Simulation summary

With LAK on r2SCAN geometries, we obtain for an O atom (bonded to 2 In and 1 Ga; 2.70 Å from the defect) at interstitial H (charge -1; as a hydroxyl; nearest metals In at 2.5 Å, In at 2.6 Å, In at 2.7 Å, In at 2.7 Å and In at 3.0 Å) in a-InGaZnO (In:Ga:Zn = 10:1:1) (remark: such values missed their lab check; a learned potential made the glass; it may ionize in a larger cell; metals trap two of the electrons, and in HSE06 such forms are almost never as stable as charge +1; includes a lasting rearrangement of the glass) a ¹⁷O QCC (C_Q) of -3.13 MHz.
Calculations on zinc on the aluminum site near the interface of a-Al2O3 on a-InGaZnO4 (0.9 Å into the amorphous Al2O3 from interface 1, at a site bonded to 4 O, Fermi level at the VBM of amorphous InGaZnO4, against hcp Zn and fcc Al) with r2SCAN (remark: one site in one model; includes a wider rearrangement of the stack; not converged with the cell's size; not checked against measurements) yield a ΔH_f (q = +1) of 5.79 eV and a ΔH_f (q = 0) of 5.94 eV.
With transition-state theory with Eckart tunneling on PW6B95-D3(BJ)//ωB97X-D3(BJ), we obtain for the reaction of gaseous SiH(N(CH3)2)3 with Zn(C2H5)2 to give Si(CH2CH3)(N(CH3)2)3 and ZnH(C2H5) (remark: not checked against measurements) a log10 k at 100 °C (high-pressure limit, k in cm³ molecule⁻¹ s⁻¹) of -30.2, a log10 k at 200 °C (high-pressure limit, k in cm³ molecule⁻¹ s⁻¹) of -27.4, a log10 k at 300 °C (high-pressure limit, k in cm³ molecule⁻¹ s⁻¹) of -25.6 and a log10 k at 400 °C (high-pressure limit, k in cm³ molecule⁻¹ s⁻¹) of -24.3.
With r2SCAN, we obtain for zirconium(III) nitride in Fm-3m, No. 225 (uniaxial tension along [111] superimposed on a constant hydrostatic pressure of 8 GPa, other stress components relaxed, stress and strain relative to the hydrostatic state) (remark: past the first instability in r2SCAN) a transverse strain ε_[1-10] under an applied tensile strain of 37.5% of -5.1 %, a transverse strain ε_[1-10] under an applied tensile strain of 40% of -5.2 %, a transverse strain ε_[1-10] under an applied tensile strain of 42.5% of -5.5 %, a transverse strain ε_[1-10] under an applied tensile strain of 45% of -5.7 % and a transverse strain ε_[1-10] under an applied tensile strain of 47.5% of -6.2 %.
With PBEsol, we obtain for the band of the rock of CH3 bonded to Al (mixed with the Al-C stretch of CH3 bonded to Al; the 3rd highest in wavenumber of 4 such; one mode per cell) at the reacting site before the step AlMe2* → AlMe* + Me* (earlier: AlMe3 monomer dissociates at its bond to Me) on adsorbate-free amorphous InGaZnO4 (slab model with a cell area of 1.2 nm²) (remark: not checked against measurements; one small patch, and a learned potential made the glass) a per-cell infrared absorption intensity for light polarized normal to the surface of 1.2 km/mol.
Calculations on an H atom (neighbours In at 1.89 Å (which has 5 O), In at 1.95 Å (5 O); nearest O at 2.60 and 2.69 Å) at an O vacancy holding one H (charge -1; as H on metal; the missing O was bonded to 2 In and 1 Ga; nearest metals In at 1.9 Å, In at 2.1 Å, Ga at 2.4 Å, Ga at 3.3 Å and Ga at 3.4 Å) in amorphous In-Ga-Zn oxide (In:Ga:Zn = 3:2:1) with HSE06 on r2SCAN geometries (remark: such values missed their lab check, which had only other elements; a learned potential made the glass; it may ionize in a larger cell; metals trap two of the electrons, and in HSE06 such forms are almost never as stable as charge +1) yield a ²H quadrupole coupling constant C_Q of 0.063 MHz and an EFG asymmetry parameter η of 0.15.
Calculations on vacancy-assisted Rh migration in titanium disilicide in Cmcm, No. 63 (on the Ti site, paired with a V_Ti, axes a < c < b) with r2SCAN (remark: this method missed its lab check) yield a Q at fixed vacancy concentration of 4.07 eV.
With r2SCAN+rVV10, we obtain for single V atom on free-standing monolayer 1H-WSe2 with one Se of the top layer substituted by O (at its energetically most favourable site) (remark: a lower state that displaces an atom of the sheet isn't counted) an out-of-plane position relative to the sheet centre plane of 2.04 angstrom, a Bader charge of V of 1.06 e, a Hirshfeld spin moment of V of 2.49 μB, a total magnetisation of 3 μB, a shortest V-O distance of 1.81 angstrom and a shortest V-W distance of 2.49 angstrom.
Calculations on titanium(IV) oxide in I4_1/amd, No. 141 (anatase, [010] shear on (001) under otherwise stress-free conditions) with r2SCAN (remark: past the first instability in r2SCAN) yield a shear component of the Cauchy stress at an imposed shear strain of 21% of 6.25 GPa, a shear component of the Cauchy stress at an imposed shear strain of 24.5% of 6.62 GPa, a shear component of the Cauchy stress at an imposed shear strain of 26.2% of 6.50 GPa and a shear component of the Cauchy stress at an imposed shear strain of 28% of 5.93 GPa.
With PBEsol on r2SCAN geometries, we obtain for Os migration by the interstitial mechanism in V2N in P-31m (remark: not checked against measurements) a migration barrier within the (001) plane of 2.17 eV, a 3D migration barrier of 2.95 eV and a highest saddle-point energy along the Os diffusion path relative to bulk Os of 7.79 eV.
With RPBE//r2SCAN+rVV10, we obtain for the removal of one surface atom as GeHCl2(g) on Ge(100)-(2×1), with one H on each dimer atom, after adsorbing 4.7 HCl per nm² (1.28 nm² cell) (remark: not checked against measurements; a rebuilt layer, which a real surface needn't reach; an upper bound) a minimum removal energy over the sites sampled, any ligands coming from the surface of 1.87 eV.
Calculations on Mo incorporated on the In sublattice (Mo(In)) in InAl3P4 in P-43m, No. 215 (ordered alloy, chemical potentials referenced to the elemental phases) with rev-vdW-DF2 with HSE06 band edges (remark: not checked against measurements) yield a formation energy for E_F in the middle of the band gap of 2.23 eV and a favoured charge state with the Fermi energy at the middle of the band gap of 1 e.
Calculations on the gas-phase protolysis Ru(acac)3 + HCl → Ru(acac)2Cl + Hacac (Hacac: acetylacetone (enol), acac: acetylacetonate) with r2SCAN-D4//ωB97X-D3(BJ) (remark: the same calculation in ωB97M-V missed its lab check on activation energies; the saddle lies below the separated products) yield a 298 K activation enthalpy for the doublet channel measured from the separated-reactant asymptote of 68.5 kJ/mol.
Calculations on Mn incorporated on the In sublattice (Mn(In)) in bixbyite diindium trioxide in Ia-3, No. 206 (C2-symmetric In site, charge +2, 2 unpaired electrons, free-carrier scattering excluded, 1×10²⁰ defects cm⁻³) with r2SCAN + T-matrix and Boltzmann transport (remark: this method missed its lab check on dopants that give free carriers; the defect's scattering is probably a little low; leaves out scattering by the defect's spin or reorientation; sensitive to a small gap between the defect's levels) yield a phonon thermal conductivity at 200 K of 18.9 W m-1 K-1, a phonon thermal conductivity at 400 K of 8.77 W m-1 K-1 and a phonon thermal conductivity at 600 K of 5.96 W m-1 K-1.
With LAK on r2SCAN geometries, we obtain for a Ga atom (bonded to 5 O; 3.34 Å from the defect) at interstitial H (charge -1; as a hydroxyl; nearest metals Ga at 2.3 Å, Ga at 2.5 Å, In at 2.6 Å, Ga at 2.6 Å and In at 2.9 Å) in amorphous In-Ga-O with In:Ga = 1:1 (remark: such values missed their lab check; a learned potential made the glass; metals trap two of the electrons, and in HSE06 such forms are almost never as stable as charge +1; includes a lasting rearrangement of the glass) a ⁷¹Ga NMR quadrupolar coupling parameter C_Q of -24.8 MHz.
With HISS, we obtain for oxygen interstitial close to the amorphous HfO2/amorphous Al2O3 interface (0.9 Å into the amorphous Al2O3 from interface 2, bonded to 2 O in charge +2 and to 2 Al + 2 Hf in charge -2, E_F at the VBM of amorphous HfO2, vs. O2 molecules) (remark: one site in one model; the defect moves or rebonds away from this site; not converged with the cell's size; not checked against measurements) a ΔH_f (q = 0) of 1.05 eV and a ΔH_f (q = -2) of 5.35 eV.
Calculations on a C atom (in C2H5; bonded to 2 H and C, and to Ga of the surface) of reacted GaEt3 (split into C4H10Ga (on O) and C2H5 (on Ga)) on pristine β-Ga2O3(010) (adsorbed at a surface density of 0.73 × 10¹⁴ per cm²) with r2SCAN ΔSCF on r2SCAN+rVV10 geometries (remark: not checked against measurements; the surface is metastable, as it has a lower form; other products may be lower) yield a core-level C 1s binding-energy shift relative to C bonded to 2 H, C and Ga in gaseous GaEt3 of -0.10 eV, an initial-state contribution to ΔE_B(C 1s) relative to C bonded to 2 H, C and Ga in gas-phase Ga(C2H5)3 of 1.03 eV and a final-state (screening) part of the C 1s shift (relative to C bonded to 2 H, C and Ga in gaseous GaEt3) of -1.13 eV.
With HSE06 ΔSCF on r2SCAN+rVV10 geometries, we obtain for a Si atom (bonded to 3 Cl and Si, and to O of the surface) of intact adsorbed Si2Cl6 on bare monoclinic HfO2(-111) (coverage 0.76 per nm²) (remark: not checked against measurements; at best metastable, as a reacted form is lower) a Si 2p3/2 core-level shift (CLS) from the line of Si with bonds to 3 Cl and to Si in gas-phase Si2Cl6 of -1.64 eV.
Calculations on Ir incorporated on the Ga sublattice (Ir(Ga)) in zinc-blende gallium monoarsenide (net spin moment: 2 μB for charge 0, 3 μB for charge -1) with HSE06 (remark: the spin is unsure; from an extrapolated curve; such barriers missed their lab check, and real ones can be far lower) yield a classical barrier for hole capture at charge state -1 (configuration-coordinate diagram) of 0.93 eV.
With HSE06, we obtain for Fe on Ga's site next to P on N's site in wurtzite GaN in P63mc (in its lowest form at each charge) (remark: not checked against measurements) a thermodynamic transition level ε(+1/0) relative to the valence band maximum at a hydrostatic volumetric strain of -1.5% of 0.976 eV, a thermodynamic transition level ε(+1/0) relative to the valence band maximum at a hydrostatic volumetric strain of +1.5% of 0.916 eV, an ε(+1/0) − E_VBM at -2% biaxial (001) strain of 0.783 eV, an ε(+1/0) − E_VBM at +2% biaxial (001) strain of 0.947 eV, a defect level E(+1/0) − E_v in the most stable orientation, uniaxially stressed along [100] to -1% strain of 0.882 eV and a defect level E(+1/0) − E_v in the most stable orientation, uniaxially stressed along [100] to +1% strain of 0.934 eV.
Calculations on [Ca(C6H5O7)(OH)(H2O)3]²⁻(aq) (distorted capped trigonal prismatic, singlet, ligand bound by 1 alcohol OH and 2 carboxyl O, protonated at coordinated alcohol O; ligand, in any protonation state: citrate) with ωB97M-V/SMD//B3LYP-D4 with no outer waters yield a highest occupied molecular orbital (HOMO) energy of -9.423 eV, a lowest unoccupied MO energy (orbital may be spatially diffuse) of 0.647 eV, a ΔE_solv (continuum model) of -854.3 kJ/mol and a total dipole moment (COM origin) of 22.68 D.
With r2SCAN on r2SCAN+rVV10 geometries, we obtain for the reaction Al-N + H2 → Al-H + H-N of one molecule with one Al-N bond in vitreous Al3O3N (one representative site: d(Al–N) = 1.89 Å, attacked Al neighbors 1 O + 3 N, leaving N neighbors 4 Al, ∠Al–N–Al = 82°, 88°, 114° from this bond) (remark: barely checked against measurements; a learned potential made the glass; other bonds change too; probably about 0.2 eV too low, to judge by coupled cluster on molecules; the search is unsure in glasses with a metal; the attacked bond doesn't fully break) a transition-state energy relative to the gas-phase molecule and pristine glass of 3.01 eV and a barrier height from the molecule's lowest-energy configuration adjacent to the bond of 0.79 eV.
Calculations on gaseous Si(OH)3(OEt) (name: ethoxytrihydroxysilane) with binary-encounter-Bethe (BEB) theory on G0W0 levels//ωB97X-D3(BJ) (remark: this method missed its lab check) yield a maximum total ionisation cross section by electron impact of 15.9 Å².
With LAK on r2SCAN geometries, we obtain for an O atom (bonded to 2 In and 1 Ga at 1.82 to 2.18 Å) in a-InGaZnO (In:Ga:Zn = 1:2:1) (pristine, quenched model 6) (remark: such values missed their lab check; a learned potential made the glass) a ¹⁷O QCC (C_Q) of 4.93 MHz.
Calculations on W_Si at the Si core of the 90° Shockley partial dislocation in carborundum in F-43m, No. 216 (Burgers vector 1/6⟨112⟩, line along ⟨110⟩, glide plane (111), core structure: glide set, with the double-period reconstruction, one defect per 12.3 Å of line) with r2SCAN yield a distance between W and its closest neighboring atom at the core, charge +1 of 2.00 angstrom, a net atomic charge of W at the dislocation core from Löwdin population analysis, charge state +1 of 1.18 e, a Hirshfeld-projected atomic moment of tungsten at the dislocation core for defect charge +1 of 0.68 μB, a distance from the dislocation core center to the most stable site, q = +1 of 1.9 angstrom and a percentage excess in Voronoi volume, in the pristine core, at its preferred site in charge state +1 of 9.2 %.
With rev-vdW-DF2, we obtain for the band of the torsion of OH bonded to Si (one mode per cell) at the reacting site after the step O-SiMe3* + HfCl4 → O-HfCl3* + SiMe3Cl (earlier: SiMe3(NMe2) binds at O-H and loses NMe2 as HNMe2) on (101) surface of α-cristobalite SiO2 with 4.9 Q³ silanols/nm² (slab model with a cell area of 1.6 nm²) (remark: not checked against measurements; the product may have lower forms) a per-cell infrared absorption intensity for light polarized normal to the surface of 2.9 km/mol.
With r2SCAN on HSE06 geometries, we obtain for Li incorporated on the Mg sublattice (Li(Mg)) in B1 magnesium monoxide (charge 0, spin 1/2, about C4v symmetry, nucleus: Li with 6 O at 1.97 to 2.30 Å, part of the defect, 2.3 Å from the atom with the most spin) (remark: HSE06, which gave the structure, may spread the hole too far) a ⁷Li Fermi contact coupling A_iso of -2.98 MHz, a dipolar HFCC A_dip of ⁷Li (A∥ = A_iso + 2A_dip) of 1.06 MHz, a C_Q(⁷Li) of 0.01 MHz and a net unpaired spin inside the atomic Voronoi polyhedron of -0.001 electrons.
With r2SCAN-D4//ωB97X-D3(BJ), we obtain for the vapor-phase conversion of NbCl5 and GeH4 into NbHCl4 and GeH3Cl by exchange of ligands (remark: not checked against measurements) a H(TS) − H(separated reactants) at 298 K on the singlet (S = 0) surface of 88.8 kJ/mol.
With RPBE//rev-vdW-DF2, we obtain for Co(acac)3 adsorbed on Co/Si-terminated CoSi(100) precovered with 5.1 Cl per nm² (1.56 nm² cell, acac: acetylacetonate) (remark: the same calculation in rev-vdW-DF2 missed its lab check on clean surfaces; it binds differently on the clean surface) a weakening of adsorption relative to the clean surface (positive if weaker) of -0.43 eV.
Calculations on an H atom (neighbours Zn at 1.62 Å (which has 3 O), Zn at 1.73 Å (4 O); nearest O at 2.57 and 2.67 Å) at an O vacancy with one H 2.2 Å away (charge -1; as H on metal; the missing O was bonded to 2 Ga and 2 Zn; the metals nearest to the vacant site are Ga at 1.4 Å, Ga at 1.6 Å, Zn at 2.1 Å, Zn at 2.6 Å and Zn at 2.7 Å) in amorphous Ga-Zn-O with Ga:Zn = 1:1 with r2SCAN (remark: such values missed their lab check, which had only other elements; a learned potential made the glass; metals trap two of the electrons) yield a ²H quadrupole coupling constant C_Q of 0.085 MHz and an EFG asymmetry parameter η of 0.09.
With HSE06, we obtain for a regular Si-O bond near the interface of Al2O3 on Si(001) (0.0 Å into the Si from interface 1, the upper (001) face of Si against Al2O3, total charge 0, reaction: Si-O + HF → Si-F + H-O) (remark: one path at one site in one model; not checked against measurements) an activation barrier in the forward direction of 2.37 eV, a reverse reaction barrier of 1.00 eV and an energy of reaction (final minus initial state) of 1.37 eV.
With HSE06 on r2SCAN geometries, we obtain for an O atom (bonded to 2 Ga and 1 Zn; 3.11 Å from the defect) at an O vacancy (charge 0; the missing O was bonded to 3 Ga and 1 Zn; nearest metals Ga at 1.4 Å, Ga at 1.8 Å, Ga at 2.4 Å, Zn at 2.5 Å and Ga at 3.7 Å) in a-InGaZnO (In:Ga:Zn = 1:4:1) (remark: such values missed their lab check; a learned potential made the glass) a ¹⁷O QCC (C_Q) of 4.38 MHz.